Relaxed structures from a DFT study of these cases:
- an O vacancy with 2 N in place of 2 O beside it near the interface of Al2O3 on GaN(0001)
- an O vacancy near the interface of Al2O3 on GaN(0001)

They can include metastable forms and reference structures, such as a clean host or a free molecule. Learned potentials proposed many of the starting structures, and made any amorphous part.

A periodic cell (Al52Ga75H4N77O76, charge +2), relaxed in r2SCAN:
284
Lattice="11.4785 0 0 -0.4415 11.47 0 -0.3313 -0.3754 23.6772" pbc="T T T"
N 5.587 3.228 0.015
N 0.785 10.093 0.021
N 8.723 2.454 0.148
N 2.53 4.016 0.069
N 10.939 4.795 0.069
N 7.839 5.484 0.084
N 3.868 9.351 0.144
N 6.514 0.165 0.241
N 0.323 1.695 0.189
N 4.735 6.274 0.196
N 1.664 7.067 0.249
N 6.94 8.538 0.169
N 9.136 10.893 0.248
N 10.019 7.819 0.333
Ga 5.129 1.473 0.663
Ga 2.145 2.206 0.679
Ga 10.469 3.027 0.747
Ga 7.337 3.723 0.708
Ga 2.52 10.625 0.722
Ga 8.287 0.716 0.844
Ga 4.299 4.468 0.755
Ga 1.203 5.24 0.765
Ga 9.573 5.988 0.803
Ga 6.539 6.747 0.797
Ga 3.454 7.575 0.818
Ga 0.323 8.368 0.822
Ga 5.632 9.82 0.802
Ga 10.944 11.338 0.77
Ga 8.667 9.1 0.877
N 5.177 1.43 2.671
N 2.111 2.197 2.667
N 10.5 2.973 2.716
N 7.393 3.722 2.709
N 4.306 4.485 2.725
N 1.222 5.258 2.729
N 2.538 10.612 2.701
N 10.947 11.369 2.731
N 8.281 0.681 2.783
N 9.609 6.004 2.764
N 6.528 6.779 2.756
N 3.43 7.558 2.76
N 0.347 8.327 2.769
N 8.713 9.088 2.811
N 5.635 9.842 2.752
Ga 3.427 0.923 3.337
Ga 0.351 1.691 3.345
Ga 5.637 3.199 3.343
Ga 6.503 0.167 3.367
Ga 8.734 2.471 3.374
Ga 2.545 3.969 3.354
Ga 10.944 4.741 3.388
Ga 7.845 5.491 3.381
Ga 4.76 6.266 3.366
Ga 1.665 7.034 3.388
Ga 10.052 7.795 3.388
Ga 6.95 8.565 3.412
Ga 3.865 9.349 3.378
Ga 0.793 10.107 3.394
Ga 9.179 10.875 3.4
N 6.521 0.159 5.324
N 3.431 0.919 5.302
N 0.35 1.687 5.312
N 8.751 2.456 5.337
N 5.65 3.209 5.309
N 2.548 3.975 5.32
N 10.947 4.744 5.343
N 7.856 5.512 5.336
N 4.764 6.283 5.321
N 1.665 7.034 5.341
N 10.059 7.798 5.349
N 3.873 9.344 5.332
N 0.79 10.099 5.343
N 6.964 8.579 5.359
N 9.186 10.868 5.352
Ga 4.323 4.497 5.936
Ga 11.392 -0.089 5.988
Ga 8.287 0.668 5.97
Ga 5.192 1.429 5.953
Ga 2.109 2.189 5.963
Ga 10.518 2.963 5.989
Ga 7.417 3.731 5.962
Ga 1.227 5.253 5.988
Ga 9.62 6.016 5.995
Ga 6.53 6.791 5.975
Ga 3.432 7.557 5.963
Ga 0.343 8.317 5.988
Ga 8.738 9.083 5.992
Ga 5.634 9.855 5.993
Ga 2.55 10.615 5.984
N -0.066 -0.105 7.939
N 8.296 0.649 7.924
N 5.2 1.419 7.904
N 2.12 2.175 7.922
N 7.446 3.73 7.912
N 4.347 4.505 7.884
N 6.549 6.801 7.92
N 3.433 7.552 7.907
N 0.354 8.307 7.939
N 8.757 9.077 7.944
N 5.638 9.849 7.949
N 2.555 10.604 7.934
N 10.546 2.959 7.953
N 1.238 5.243 7.952
N 9.633 6.005 7.954
Ga 8.77 2.428 8.537
Ga 5.669 3.206 8.485
Ga 2.595 3.958 8.516
Ga 4.779 6.304 8.539
Ga 6.528 0.164 8.596
Ga 3.445 0.906 8.579
Ga 0.367 1.657 8.614
Ga 10.953 4.748 8.638
Ga 7.858 5.526 8.588
Ga 1.683 7.038 8.577
Ga 10.076 7.787 8.602
Ga 6.985 8.584 8.585
Ga 3.867 9.32 8.594
Ga 0.804 10.078 8.613
Ga 9.207 10.865 8.589
N 5.698 3.205 10.412
N 3.435 0.907 10.544
N 8.794 2.416 10.466
N 2.663 3.936 10.458
N 7.832 5.536 10.55
N 4.781 6.334 10.47
N 1.671 7.019 10.529
N 10.075 7.781 10.543
N 6.991 8.619 10.53
N 3.844 9.306 10.533
N 9.237 10.883 10.525
N 6.5 0.193 10.566
N 0.373 1.634 10.596
N 0.822 10.044 10.565
N 10.973 4.76 10.655
Ga 7.467 3.703 10.998
Ga 4.442 4.526 11.007
Ga 5.171 1.498 11.133
Ga 2.134 2.196 11.149
Ga 10.514 2.923 11.148
Ga 1.365 5.214 11.079
Ga 8.777 9.12 11.129
Ga 5.616 9.856 11.149
Ga 8.31 0.65 11.219
Ga 6.505 6.841 11.226
Ga 0.346 8.273 11.227
Ga 2.56 10.588 11.228
Ga -0.052 -0.178 11.293
Ga 9.564 6.065 11.312
Ga 3.415 7.528 11.25
H 8.337 0.547 12.751
O 7.5 3.286 12.812
O 5.108 4.749 12.782
O 1.996 5.036 12.918
O 5.191 9.81 12.941
O 4.809 2.078 12.966
O 1.917 2.427 13.025
O 6.416 7.404 13.03
O 9.001 9.084 12.959
O 10.528 3.008 13.057
O 8.927 6.309 13.072
N 3.326 7.237 13.139
O 0.312 8.034 13.106
O -0.226 10.839 13.099
O 2.612 10.909 13.091
Al 5.908 3.377 13.632
Al 0.687 3.775 13.639
Al 1.349 6.646 13.712
Al 3.942 5.562 13.845
Al 8.072 7.799 13.772
Al 8.909 3.06 13.897
O -0.112 5.43 13.853
Al 4.87 8.163 13.86
Al 10.591 9.298 14.041
Al 4.19 10.832 14.029
Al 3.352 2.269 14.056
Al 1.622 -0.213 14.29
Al 9.858 5.896 14.622
O 8.756 1.512 14.778
O 3.963 3.827 14.848
O 5.657 0.495 14.945
O 8.898 4.403 15.007
O 9.618 7.747 15.026
O 3.232 0.825 15.12
O 4.221 9.398 15.1
O 0.577 0.922 15.22
O 6.664 3.135 15.235
O 7.1 8.514 15.216
O 0.844 9.748 15.208
O 9.562 10.405 15.2
Al 10.288 0.663 15.338
O 1.016 3.486 15.348
N 4.749 6.561 15.292
O 1.741 6.183 15.444
Al 7.127 1.237 15.571
Al 8.178 9.706 16.062
Al 6.294 7.193 16.19
Al 7.573 4.426 16.334
Al 0.59 4.954 16.292
O 10.6 5.894 16.346
Al 3.186 6.616 16.338
Al 4.593 0.919 16.468
O 7.721 6.228 16.527
O 7.329 11.161 16.534
Al 0.714 2.171 16.643
Al 4.38 4.027 16.632
O 10.421 1.719 16.756
Al 1.148 9.158 16.812
Al 4.139 9.249 16.819
Al 9.745 7.391 16.912
O 2.689 8.201 16.94
O 6.225 1.505 17.163
O 3.873 2.435 17.198
O 5.936 4.497 17.374
O 3.212 5.202 17.437
O -0.315 8.457 17.374
O 5.397 8.124 17.466
O 8.777 8.895 17.487
O 4.032 10.87 17.487
O 0.396 3.793 17.649
O 8.685 3.909 17.722
Al 7.162 0.387 18.054
O 1.623 1.481 18.087
Al 9.571 2.445 18.053
O 1.614 9.927 18.419
O 8.54 1.168 18.743
O 9.684 6.817 18.719
Al 10.163 9.369 18.687
Al 3.304 2.331 18.896
Al 8.993 5.199 18.922
O -0.683 11.073 18.864
Al 1.492 0.016 19.104
Al 5.836 4.609 19.179
Al 5.075 7.704 19.187
O 1.55 6.634 19.317
O 5.932 10.823 19.253
Al 0.381 3.476 19.435
Al 2.885 5.358 19.364
O 4.63 6.019 19.42
O 3.722 8.844 19.428
Al 4.088 10.702 19.409
O 10.642 2.175 19.453
O 2.222 3.669 19.507
Al 1.82 8.468 19.544
O 3.393 0.647 19.625
Al 9.918 0.494 19.699
O 4.833 3.221 19.673
O 10.614 4.815 19.74
O 7.454 5.085 19.797
Al -0.288 6.669 19.764
O 8.788 10.187 19.752
O -0.075 8.541 19.924
Al 7.133 9.746 19.939
O 6.548 8.132 19.97
O 1.459 -0.26 21.033
O 2.977 5.237 21.319
O 3.911 10.623 21.326
O 9.392 0.695 21.448
O 6.718 2.036 21.393
O 0.548 3.546 21.362
O 1.934 8.647 21.373
O 10.784 6.386 21.548
Al 3.098 0.479 21.625
O 3.432 2.292 21.616
Al 5.228 2.91 21.552
O 8.909 3.843 21.626
O 5.738 4.746 21.611
Al 7.538 5.095 21.727
O 7.999 6.896 21.748
O 4.8 7.646 21.702
Al 0.383 9.583 21.702
O 7.163 9.793 21.717
Al 2.254 3.658 21.816
Al 10.593 4.528 21.778
Al 8.339 2.126 21.935
Al 6.617 8.077 21.909
Al 3.577 8.984 21.947
O 10.037 9.229 21.862
Al 4.441 5.903 22.008
Al 8.767 10.475 22.059
Al 9.609 7.519 22.185
H -0.037 1.313 22.844
H 6.231 -0.237 22.897
H 1.327 6.719 22.905
N 3.058 0.504 23.634

A periodic cell (Al52Ga75H4N77O76, charge +2), relaxed in r2SCAN:
284
Lattice="11.4785 0 0 -0.4415 11.47 0 -0.3313 -0.3754 23.6772" pbc="T T T"
N 3.41 0.892 0.004
N 5.582 3.241 0.004
N 8.726 2.457 0.143
N 2.518 4.022 0.114
N 10.946 4.794 0.104
N 7.842 5.498 0.061
N 0.788 10.097 0.073
N 0.329 1.691 0.213
N 4.731 6.278 0.179
N 6.942 8.555 0.155
N 3.875 9.357 0.186
N 6.523 0.168 0.252
N 1.662 7.066 0.273
N 10.026 7.837 0.317
N 9.141 10.893 0.305
Ga 5.151 1.483 0.708
Ga 2.147 2.205 0.732
Ga 7.342 3.734 0.716
Ga 10.469 3.019 0.78
Ga 4.305 4.475 0.782
Ga 1.202 5.247 0.826
Ga 9.57 5.998 0.817
Ga 6.536 6.753 0.796
Ga 3.456 7.569 0.847
Ga 5.643 9.822 0.839
Ga 2.536 10.63 0.78
Ga 10.953 11.343 0.832
Ga 8.284 0.729 0.88
Ga 0.326 8.358 0.864
Ga 8.663 9.085 0.91
N 5.174 1.424 2.692
N 2.104 2.188 2.699
N 10.492 2.961 2.733
N 7.383 3.715 2.705
N 4.298 4.477 2.741
N 2.531 10.601 2.735
N 8.274 0.672 2.804
N 1.213 5.248 2.768
N 9.599 5.997 2.768
N 6.515 6.77 2.752
N 3.422 7.544 2.78
N 0.339 8.313 2.796
N 8.703 9.071 2.829
N 5.63 9.83 2.775
N 10.943 11.357 2.767
Ga 6.493 0.156 3.387
Ga 3.42 0.914 3.366
Ga 0.341 1.683 3.375
Ga 8.719 2.467 3.386
Ga 5.627 3.197 3.361
Ga 2.538 3.963 3.385
Ga 10.928 4.733 3.409
Ga 7.828 5.485 3.385
Ga 4.749 6.256 3.388
Ga 1.659 7.025 3.423
Ga 10.042 7.782 3.413
Ga 6.938 8.547 3.432
Ga 3.856 9.333 3.401
Ga 0.786 10.092 3.429
Ga 9.167 10.861 3.418
N 6.504 0.125 5.338
N 3.412 0.885 5.325
N 0.335 1.656 5.333
N 8.733 2.432 5.344
N 5.631 3.184 5.327
N 7.834 5.486 5.342
N 4.745 6.253 5.344
N 2.533 3.949 5.35
N 10.93 4.716 5.365
N 1.654 7.005 5.375
N 10.047 7.768 5.368
N 6.947 8.542 5.378
N 3.854 9.308 5.354
N 0.778 10.065 5.375
N 9.176 10.834 5.364
Ga 8.277 0.635 5.956
Ga 5.176 1.394 5.953
Ga 2.096 2.156 5.974
Ga 10.503 2.928 5.99
Ga 7.402 3.701 5.962
Ga 4.308 4.466 5.958
Ga 1.211 5.223 6.01
Ga 9.597 5.985 5.992
Ga 6.51 6.753 5.99
Ga 3.421 7.523 5.99
Ga 0.33 8.28 6.011
Ga 8.725 9.048 5.995
Ga 5.614 9.814 5.995
Ga 2.539 10.576 6.006
Ga 10.939 11.345 6
N 8.283 0.602 7.905
N 5.171 1.367 7.902
N 2.095 2.132 7.935
N 7.418 3.686 7.918
N 4.316 4.462 7.922
N 6.509 6.751 7.95
N 10.521 2.906 7.959
N 1.207 5.206 7.993
N 9.591 5.966 7.955
N 3.413 7.506 7.951
N 0.331 8.256 7.973
N 8.734 9.03 7.952
N 5.602 9.792 7.954
N 2.534 10.547 7.968
N -0.525 11.319 7.959
Ga 6.515 0.111 8.543
Ga 8.738 2.377 8.512
Ga 5.643 3.147 8.47
Ga 2.558 3.907 8.529
Ga 3.413 0.861 8.577
Ga 0.35 1.612 8.616
Ga 10.897 4.701 8.606
Ga 7.823 5.478 8.582
Ga 4.744 6.256 8.571
Ga 1.665 7.004 8.606
Ga 10.044 7.739 8.599
Ga 6.957 8.543 8.566
Ga 3.842 9.271 8.627
Ga 0.777 10.029 8.624
Ga 9.181 10.822 8.571
N 8.752 2.351 10.446
N 5.665 3.114 10.405
N 6.509 0.112 10.486
N 3.397 0.844 10.543
N 2.603 3.88 10.492
N 6.961 8.566 10.519
N 9.206 10.822 10.515
N 0.358 1.578 10.622
N 10.879 4.695 10.622
N 7.78 5.474 10.567
N 4.735 6.253 10.553
N 1.663 6.97 10.597
N 10.033 7.708 10.558
N 3.817 9.232 10.614
N 0.785 9.971 10.595
Ga 7.428 3.628 10.975
Ga 4.399 4.413 10.963
Ga 1.251 5.148 11.007
Ga 5.176 1.363 11.072
Ga 10.47 2.849 11.092
Ga 8.745 9.063 11.099
Ga 5.61 9.824 11.121
Ga 8.279 0.584 11.189
Ga 2.126 2.132 11.206
Ga 6.479 6.803 11.185
Ga 0.3 8.197 11.236
Ga 2.517 10.542 11.242
Ga 9.508 5.989 11.296
Ga 3.401 7.452 11.322
Ga -0.534 11.23 11.265
H 8.308 0.498 12.726
O 7.471 3.179 12.796
O 4.981 4.372 12.803
O 5.033 1.518 12.945
O 1.44 4.996 12.859
O 8.948 8.996 12.949
O 5.25 9.976 12.934
O 10.438 2.904 13.037
O 6.393 7.389 12.997
O 1.859 2.432 13.078
O 8.92 6.178 13.131
O 0.171 7.876 13.145
O -0.318 10.748 13.093
O 2.522 10.905 13.112
N 3.109 6.9 13.338
Al 5.874 2.977 13.542
Al 0.498 3.65 13.645
Al 8.049 7.681 13.717
Al 3.992 5.331 13.839
Al 1.169 6.528 13.8
Al 8.846 2.954 13.875
Al 4.187 11.185 13.899
Al 5.244 8.52 14.028
Al 10.503 9.216 14.021
Al 1.086 11.153 14.229
O -0.333 5.089 14.427
Al 2.7 2.498 14.644
N 4.142 6.96 14.696
O 8.689 1.444 14.812
Al 9.558 5.789 14.828
O 3.787 3.949 15
O 6.863 8.665 15.037
O 4.186 9.624 15.047
O 5.656 0.483 15.128
O 8.798 4.189 15.091
O 9.508 7.718 15.059
O 0.515 0.848 15.222
O 3.192 0.907 15.217
O 6.493 3.047 15.224
O 0.71 9.684 15.197
O 9.478 10.353 15.204
Al 10.215 0.606 15.352
O 1.211 3.298 15.357
O 1.447 6.234 15.569
Al 7.09 1.258 15.685
O 7.425 6.1 15.973
Al 8.022 9.78 15.952
Al 0.28 4.935 16.172
Al 2.969 6.741 16.222
Al 7.396 4.332 16.291
Al 4.577 0.947 16.533
Al 6.757 7.577 16.511
O 10.311 5.932 16.595
O 7.33 11.199 16.643
Al 0.633 2.063 16.715
Al 4.321 4.088 16.748
Al 4.027 9.334 16.73
O 10.355 1.587 16.816
O 2.548 8.321 16.882
Al 1.003 9.272 16.855
Al 9.69 7.542 16.988
O 3.825 2.482 17.244
O 8.121 8.488 17.189
O 6.205 1.556 17.284
O 5.236 8.039 17.326
O 5.901 4.517 17.429
O 3.275 5.412 17.369
O 10.848 8.837 17.406
O 0.166 3.713 17.507
O 3.996 10.891 17.544
O 8.598 3.978 17.704
Al 9.564 2.552 18.032
O 1.574 1.479 18.136
Al 7.166 0.452 18.162
O 1.52 9.959 18.468
O 8.517 1.303 18.796
O 9.618 7.015 18.819
Al 9.02 5.291 18.871
Al 3.318 2.385 18.967
Al 10.342 9.499 19.009
Al 5.011 7.711 19.131
O -0.167 -0.297 19.224
Al 1.573 0.078 19.245
O 2.183 3.768 19.306
Al 5.847 4.633 19.267
O 1.561 6.691 19.308
O 5.936 10.833 19.295
Al 0.364 3.549 19.372
Al 2.878 5.423 19.353
O 4.616 6.036 19.445
O 3.698 8.872 19.39
O 8.729 10.188 19.36
Al 4.108 10.725 19.441
O 10.612 2.276 19.458
O 3.392 0.671 19.642
O 10.66 4.923 19.581
Al 1.859 8.5 19.601
Al 9.887 0.613 19.714
O 4.812 3.247 19.702
O 7.49 5.148 19.781
Al -0.284 6.686 19.791
O 6.508 8.121 19.868
Al 7.161 9.704 19.863
O 0.004 8.52 19.981
O 1.551 -0.243 21.153
O 0.568 3.643 21.304
O 2.977 5.226 21.302
O 3.939 10.639 21.345
O 9.34 0.666 21.431
O 6.718 2.083 21.372
O 1.973 8.672 21.419
O 10.763 6.376 21.548
O 3.388 2.329 21.597
Al 5.227 2.936 21.611
O 8.945 3.862 21.604
O 5.755 4.78 21.557
O 7.272 9.752 21.627
Al 3.138 0.501 21.73
Al 7.567 5.125 21.728
O 8.008 6.931 21.721
O 4.81 7.675 21.693
O 10.047 9.295 21.781
Al 0.45 9.638 21.829
Al 8.328 2.15 21.945
Al 2.234 3.696 21.913
Al 10.609 4.538 21.875
Al 6.624 8.085 21.909
Al 4.439 5.922 22
Al 3.607 9.01 22.016
Al 9.613 7.556 22.179
Al 8.774 10.504 22.168
H 6.228 -0.225 22.908
H -0.017 1.294 22.869
H 1.323 6.711 22.929

A periodic cell (Al52Ga75H4N77O76, charge +3, net moment 1 μB), relaxed in r2SCAN:
284
Lattice="11.4785 0 0 -0.4415 11.47 0 -0.3313 -0.3754 23.6772" pbc="T T T"
N 7.866 5.497 0.042
N 0.804 10.088 0.043
N 8.742 2.46 0.113
N 2.532 4.004 0.091
N 10.96 4.787 0.131
N 6.543 0.171 0.237
N 0.341 1.689 0.193
N 4.76 6.263 0.171
N 6.969 8.553 0.158
N 3.913 9.361 0.2
N 1.692 7.06 0.257
N 10.053 7.834 0.291
N 9.162 10.891 0.288
Ga 5.163 1.486 0.673
Ga 2.163 2.192 0.701
Ga 7.356 3.739 0.673
Ga 2.551 10.626 0.747
Ga 8.304 0.733 0.847
Ga 10.477 3.009 0.766
Ga 4.317 4.468 0.752
Ga 1.229 5.243 0.804
Ga 9.58 6.008 0.799
Ga 6.561 6.752 0.775
Ga 3.488 7.57 0.819
Ga 0.348 8.358 0.83
Ga 5.675 9.828 0.831
Ga 10.973 11.338 0.795
Ga 8.691 9.086 0.881
N 5.185 1.441 2.67
N 2.113 2.199 2.676
N 10.5 2.97 2.722
N 7.395 3.728 2.68
N 4.309 4.489 2.72
N 6.529 6.785 2.74
N 2.543 10.618 2.716
N 10.954 11.373 2.741
N 8.286 0.692 2.778
N 1.229 5.262 2.751
N 9.609 6.014 2.753
N 3.438 7.559 2.763
N 0.355 8.326 2.771
N 8.722 9.09 2.808
N 5.648 9.853 2.771
Ga 3.434 0.932 3.343
Ga 5.644 3.21 3.338
Ga 6.509 0.183 3.37
Ga 0.354 1.694 3.357
Ga 8.727 2.48 3.372
Ga 2.551 3.969 3.36
Ga 10.94 4.745 3.382
Ga 7.842 5.493 3.364
Ga 4.765 6.268 3.366
Ga 1.674 7.04 3.397
Ga 10.057 7.799 3.386
Ga 6.959 8.564 3.408
Ga 3.871 9.351 3.378
Ga 0.795 10.109 3.397
Ga 9.179 10.882 3.396
N 6.509 0.178 5.321
N 3.418 0.933 5.305
N 0.34 1.69 5.316
N 8.728 2.465 5.33
N 5.636 3.219 5.303
N 2.537 3.977 5.324
N 10.929 4.745 5.336
N 7.837 5.512 5.32
N 4.75 6.286 5.329
N 10.047 7.803 5.337
N 3.859 9.35 5.34
N 0.773 10.104 5.342
N 9.172 10.878 5.346
N 1.656 7.038 5.353
N 6.956 8.583 5.354
Ga 4.308 4.493 5.932
Ga 11.376 -0.084 5.985
Ga 8.275 0.678 5.967
Ga 5.177 1.443 5.953
Ga 2.093 2.196 5.972
Ga 10.496 2.959 5.973
Ga 7.396 3.734 5.962
Ga 1.209 5.248 5.972
Ga 9.598 6.021 5.964
Ga 6.523 6.794 5.957
Ga 3.421 7.563 5.959
Ga 0.324 8.324 5.971
Ga 8.732 9.092 5.974
Ga 5.629 9.871 5.962
Ga 2.529 10.631 5.966
N -0.095 -0.101 7.939
N 8.27 0.661 7.922
N 5.162 1.442 7.904
N 2.085 2.195 7.936
N 10.502 2.944 7.932
N 7.4 3.733 7.918
N 4.308 4.503 7.889
N 1.193 5.239 7.946
N 9.588 6.014 7.917
N 6.527 6.811 7.913
N 3.406 7.566 7.945
N 0.313 8.315 7.926
N 8.74 9.088 7.925
N 5.623 9.884 7.918
N 2.511 10.632 7.921
Ga 8.73 2.438 8.539
Ga 5.627 3.214 8.515
Ga 2.556 3.971 8.533
Ga 4.772 6.281 8.478
Ga 1.609 7.034 8.509
Ga 6.964 8.615 8.529
Ga 3.854 9.393 8.5
Ga 6.497 0.205 8.58
Ga 3.411 0.93 8.581
Ga 0.33 1.661 8.611
Ga 10.879 4.734 8.572
Ga 7.831 5.521 8.567
Ga 10.034 7.783 8.578
Ga 0.764 10.082 8.598
Ga 9.176 10.875 8.576
N 6.45 0.249 10.547
N 3.384 0.917 10.546
N 8.735 2.435 10.477
N 5.619 3.234 10.455
N 2.591 3.977 10.498
N 10.851 4.736 10.548
N 7.782 5.532 10.539
N 4.757 6.332 10.473
N 1.625 7.012 10.534
N 10.032 7.747 10.528
N 6.962 8.665 10.468
N 3.829 9.382 10.485
N 9.194 10.884 10.52
N 0.327 1.628 10.602
N 0.775 10.016 10.56
Ga 3.395 7.586 10.72
Ga 7.398 3.703 11.029
Ga 1.194 5.187 11
Ga 10.469 2.918 11.137
Ga 4.362 4.535 11.069
Ga 6.51 6.88 11.115
Ga 8.756 9.114 11.097
Ga 5.617 9.917 11.088
Ga 8.266 0.662 11.194
Ga 5.099 1.521 11.204
Ga 2.093 2.205 11.161
Ga 0.284 8.254 11.231
Ga 2.493 10.612 11.204
Ga 9.518 6.015 11.274
Ga -0.538 11.275 11.284
H 8.305 0.577 12.727
O 1.077 5.01 12.831
O 7.383 3.289 12.852
O 4.927 4.776 12.865
O 6.574 7.447 12.878
O 9.077 8.977 12.921
O 5.233 9.954 12.895
O 4.666 2.038 13.032
O 1.864 2.437 12.994
O 10.447 2.975 13.079
O 9.038 6.13 13.137
O 0.197 7.876 13.119
O -0.264 10.726 13.077
O 2.531 10.793 13.076
Al 5.756 3.297 13.688
Al 8.194 7.677 13.694
Al 0.57 3.546 13.791
Al 8.808 2.88 13.876
Al 0.768 6.393 13.89
Al 5.5 8.529 13.973
Al 4.086 10.918 14.019
Al 10.574 9.219 14.065
Al 4.112 5.539 14.237
Al 1.117 11.127 14.267
Al 3.001 2.371 14.377
N 2.469 6.291 14.688
O 8.703 1.334 14.761
O -0.272 5.225 14.849
Al 9.351 5.728 14.93
N 5.136 6.886 14.927
O 7.064 8.688 14.902
O 5.629 0.441 14.989
O 4.11 3.854 14.995
O 4.26 9.417 15.026
O 3.191 0.712 15.127
O 9.664 7.628 15.1
O 0.488 0.8 15.165
O 6.62 2.981 15.236
O 8.961 4.014 15.164
O 0.723 9.624 15.207
O 9.499 10.268 15.226
O 1.5 3.122 15.306
Al 10.21 0.522 15.374
Al 7.09 1.16 15.605
O 7.527 5.952 15.628
Al 8.06 9.67 16.017
Al 6.587 7.351 16.2
Al 7.47 4.22 16.297
Al 4.587 0.844 16.499
Al 0.711 2.01 16.616
Al 2.37 6.519 16.57
O 7.323 11.112 16.601
Al -0.164 5.087 16.658
Al 4.066 9.174 16.732
O 10.397 1.474 16.829
Al 4.364 4.004 16.792
O 2.575 8.241 16.845
O 9.707 5.815 16.937
Al 0.969 9.141 16.885
O 0.695 6.542 16.954
Al 9.67 7.599 17.061
O 8.007 8.263 17.115
O 6.201 1.449 17.206
O 3.854 2.378 17.212
O 5.329 8.031 17.347
O 5.949 4.554 17.388
O 3.225 5.243 17.433
O 10.761 8.95 17.428
O 0.08 3.573 17.48
O 4.013 10.783 17.475
O 8.529 3.812 17.763
Al 9.595 2.458 18.022
Al 7.186 0.388 18.112
O 1.592 1.405 18.098
O 1.568 9.874 18.464
Al 9.072 5.353 18.702
O 8.535 1.21 18.775
Al 3.282 2.305 18.909
O 9.724 7.215 18.979
Al 5.083 7.678 19.086
Al 10.297 9.344 19.122
Al 1.564 -0.007 19.212
Al 5.906 4.642 19.233
O 2.158 3.679 19.346
O 5.935 10.812 19.269
O -0.602 11.053 19.304
Al 0.341 3.494 19.384
O 10.733 4.968 19.414
Al 2.942 5.323 19.408
O 4.659 6.015 19.439
O 3.763 8.833 19.395
O 8.704 10.14 19.366
Al 4.124 10.675 19.39
O 10.612 2.214 19.488
O 1.699 6.654 19.464
O 3.42 0.616 19.61
O 4.803 3.268 19.639
Al 1.957 8.461 19.648
Al 9.898 0.529 19.7
O 7.556 5.208 19.709
Al -0.174 6.673 19.807
O 6.518 8.104 19.935
Al 7.137 9.696 19.879
O 0.128 8.514 20.069
O 1.599 -0.274 21.14
O 6.735 2.084 21.34
O 0.552 3.641 21.311
O 3.054 5.135 21.316
O 3.996 10.624 21.336
O 9.346 0.643 21.425
Al 5.236 2.931 21.535
O 5.816 4.764 21.513
O 10.79 6.317 21.546
O 2.055 8.658 21.469
O 3.423 2.29 21.577
O 8.975 3.858 21.583
Al 7.617 5.132 21.646
O 7.258 9.76 21.648
Al 3.18 0.465 21.681
O 8.03 6.921 21.731
O 4.84 7.647 21.74
O 10.045 9.268 21.743
Al 0.491 9.598 21.766
Al 8.351 2.137 21.896
Al 2.246 3.64 21.874
Al 10.62 4.521 21.923
Al 6.644 8.072 21.89
Al 4.492 5.897 21.98
Al 3.675 9.006 22.022
Al 9.641 7.529 22.136
Al 8.782 10.484 22.143
H -0.012 1.292 22.848
H 6.245 -0.235 22.893
H 1.359 6.708 22.912
N 3.099 0.508 23.662
N 5.268 2.865 23.657
